DFT results

| Compound | System | Theory | Remark | Change in work of separation per antisite atom from the Rice–Wang model, antisite on the MoSi₂ fracture surface, negative for embrittlement [eV] |
|---|---|---|---|---|
| tetragonal MoSi₂(110) ∥ α-quartz SiO₂(0001) (O-terminated) coincidence interface with Si on an Mo site | one antisite atom per 1.59 nm², matched at 9:7 surface cells, rotated by 19°, SiO2 strained by 4.4% and 4% | DFT-PBEsol | the same calculation in r2SCAN missed its lab check; an idealized interface, with no sites tried inside the SiO2; the partner has distorted; the conductor would break within itself first; the fracture surfaces are metastable; the bare oxygen-rich face may have a lower form | -0.76 |